Computed values

formula & symmetry & method & result \\
\hline
V$_6$HfLi$_2$N$_9$ & P6$_3$22, No. 182 & r2SCAN+DMFT at 600 K with no U on the anions & ∫σ$_{DMFT}$(ω)dω/∫σ$_{band}$(ω)dω for ħω below 0.5 eV 135 %; DMFT luminous transmittance of a 10 nm thick metallic film 34 %; DMFT solar absorptance of a flat surface 57 %; absorption coefficient at a wavelength of 5000 nm from dynamical mean-field theory 17.1 per μm; DMFT reflectance at 5000 nm 76 %; PM-phase bandgap E$_g$ in the DMFT calculation of optical spectra 0.0 eV \\
Ti$_3$Sr$_3$O$_8$ & Pmma, No. 51 & r2SCAN+DMFT at 600 K with no U on the anions & ∫σ$_{DMFT}$(ω)dω/∫σ$_{band}$(ω)dω for ħω below 0.5 eV 57 %; T$_{vis}$ of a 10 nm film from DMFT 83 %; DMFT solar absorptance of a flat metal surface 83 %; absorption coefficient at a wavelength of 633 nm from dynamical mean-field theory 10.7 per μm; DMFT reflectance at 633 nm 12 %; PM-phase bandgap E$_g$ in the DMFT calculation of optical spectra 0.0 eV \\
BiRu2O7 & I212121 & r2SCAN+DMFT at 600 K with no U on the anions & ∫σ$_{DMFT}$(ω)dω/∫σ$_{band}$(ω)dω for ħω below 0.5 eV 95 %; T$_{vis}$ of a 10 nm film from DMFT 55 %; DMFT solar absorptance of a flat metal surface 54 %; absorption coefficient at a wavelength of 633 nm from dynamical mean-field theory 39.7 per μm; DMFT reflectance at 633 nm 39 %; PM-phase bandgap E$_g$ in the DMFT calculation of optical spectra 0.0 eV \\
Mg4Ni6Ge2AsO16 & C2/m & r2SCAN+DMFT at 600 K with no U on the anions & ∫σ$_{DMFT}$(ω)dω/∫σ$_{band}$(ω)dω for ħω below 0.5 eV 32 %; DMFT luminous transmittance of a 10 nm thick metallic film 95 %; DMFT solar absorptance of a flat surface 86 %; absorption coefficient at a wavelength of 5000 nm from dynamical mean-field theory 17.7 per μm; DMFT reflectance at 5000 nm 86 %; PM-phase bandgap E$_g$ in the DMFT calculation of optical spectra 0.0 eV \\
TaHf$_3$Sc$_8$N$_{12}$ & C2, No. 5 & r2SCAN+DMFT at 600 K with no U on the anions & ∫σ$_{DMFT}$(ω)dω/∫σ$_{band}$(ω)dω for ħω below 0.5 eV 102 %; T$_{vis}$ of a 10 nm film from DMFT 88 %; DMFT solar absorptance of a flat metal surface 36 %; absorption coefficient at a wavelength of 633 nm from dynamical mean-field theory 37.2 per μm; DMFT reflectance at 633 nm 72 %; PM-phase bandgap E$_g$ in the DMFT calculation of optical spectra 0.0 eV \\
V$_4$O$_9$ & Pnma, No. 62 & r2SCAN+DMFT at 600 K with no U on the anions & ∫σ$_{DMFT}$(ω)dω/∫σ$_{band}$(ω)dω for ħω below 0.5 eV 49 %; T$_{vis}$ of a 10 nm film from DMFT 83 %; DMFT solar absorptance of a flat metal surface 80 %; absorption coefficient at a wavelength of 633 nm from dynamical mean-field theory 7.9 per μm; DMFT reflectance at 633 nm 14 %; PM-phase bandgap E$_g$ in the DMFT calculation of optical spectra 0.0 eV \\
Ti$_5$Al$_2$N$_3$ & R$\bar{3}$m, No. 166 & r2SCAN+DMFT at 600 K with no U on the anions & ∫σ$_{DMFT}$(ω)dω/∫σ$_{band}$(ω)dω for ħω below 0.5 eV 97 %; DMFT luminous transmittance of a 10 nm thick metallic film 24 %; DMFT solar absorptance of a flat surface 44 %; absorption coefficient at a wavelength of 5000 nm from dynamical mean-field theory 27.0 per μm; DMFT reflectance at 5000 nm 85 %; PM-phase bandgap E$_g$ in the DMFT calculation of optical spectra 0.0 eV \\
TiHfN$_2$ & P4/mmm, No. 123 & r2SCAN+DMFT at 600 K with no U on the anions & ∫σ$_{DMFT}$(ω)dω/∫σ$_{band}$(ω)dω for ħω below 0.5 eV 89 %; DMFT luminous transmittance of a 10 nm thick metallic film 67 %; DMFT solar absorptance of a flat surface 24 %; absorption coefficient at a wavelength of 5000 nm from dynamical mean-field theory 73.6 per μm; DMFT reflectance at 5000 nm 97 %; PM-phase bandgap E$_g$ in the DMFT calculation of optical spectra 0.0 eV \\